Computed values

* O1-NiO2 [P-3m1], +1.6% uniaxial strain along [1-100], other dimensions held: r2SCAN+D3(BJ) (remark: doubtful) electron effective mass 0.85 mₑ
* tetragonal ordered K₀.₂₅Rb₀.₇₅LiTe [I4mm, tetragonal], -1.5% (001) biaxial strain: WC electron effective mass 0.23 mₑ
* KVCl6 [F-43m], +1% uniaxial strain along [111]: GGA-PBEsol (remark: doubtful) electron effective mass 1.55 mₑ
* triclinic C₆H₆N₂O₂Te [P-1, triclinic], +2% biaxial strain parallel to (001), zero out-of-plane strain: HSE06+D3(BJ) electron effective mass 2.07 mₑ
* tetragonal B₇N₄P₃ [I-4m2, tetragonal], +3% strain along [100], no Poisson relaxation: GFN1-xTB (tight binding) electron effective mass 1.89 mₑ
* monoclinic ordered Al₀.₅Ga₀.₅S [Cm, monoclinic], lattice fixed to that of AlGaSe₂: LDA electron effective mass 0.24 mₑ
* monoclinic Ga₃N₆Sc₂Y [Cm, monoclinic], lattice fixed to that of YSc₂In₃N₆: LDA (remark: doubtful: a control may not isolate what it is meant to, or may not be quite as described) electron effective mass 0.21 mₑ
* tetragonal BaFLiTe [P4/nmm, tetragonal]: LMBJ electron effective mass 0.58 mₑ
* orthorhombic Cl₅La₃O₄Ti [Pnma, orthorhombic]: HSE electron effective mass 2.05 mₑ
* MgZrRhIn [F-43m]: mTASK electron effective mass 0.81 mₑ
* monoclinic BiBr₃ [P2₁/c, monoclinic], +1% strain along [010], no Poisson relaxation: rev-vdW-DF2 electron effective mass 0.61 mₑ
* ZnHfO3 [R-3]: mTASK (remark: doubtful) electron effective mass 1.68 mₑ